CdCu2S2Se2Sn (space group #42) by DFT (LDA) => E_mix (ref. Cu2CdSnSe4 and Cu2CdSnS4, both I-42m) 5.375 meV atom⁻¹